First-principles data

| Compound | Symmetry | Case | experimental value | Theory | Remark | Result |
|---|---|---|---|---|---|---|
| Ga5AlSb6 | P3m1 | - | - | optB88-vdW | - | volume 30.6 Å³ per atom |
| rhombohedral BaTiO3 | - | -0.8% axial strain in the [0001] direction | unstrained BaTiO3 (P4mm): electron mass = 6.5 m_e | PBE | - | mean electron effective mass 1.70 electron masses |
| Hf2SnGeO8 | Immm | at 5 GPa | - | PBE | - | calculated smallest direct gap 2.185 eV |
| CdZnSe2 | R3m | at the lattice parameters of MgZnSe2 | - | PBEsol | doubtful | static dielectric constant 10.7 |